First-principles data

Crystal & Case & Functional & Remark & Result \\
\hline
(101) surface of α-cristobalite SiO₂ with 4.9 Q³ silanols per nm² & reaction O-Al(NMe2)2* + H2O → O-Al(NMe2)(OH)* + HNMe2 (co-reactant's ligand exchange; following O-H* + Al(NMe2)3 → O-Al(NMe2)2* + HNMe2; the grafted Al is bonded to one O and one OH of the surface), in-plane supercell area of 1.63 nm² & r2SCAN+rVV10 & charges from the smooth valence density & Bader charge on the reacting Al atom in the transition state 2.43 e; Bader charge on the reacting N atom in the transition state -1.43 e \\
clean AlN(0001̄) surface with aluminum adatoms in a (2×2) arrangement & reaction N2H4(g) → NH2* + NH2* (dissociative adsorption; NH2 goes to the Al adatom and NH2 to the N rest atom) at an adatom and the nearest rest atom (bare Al and bare N), A = 1.00 nm² per surface cell & r2SCAN+rVV10 & - & Bader charge of the reacting Al atom at the transition state 2.49 e \\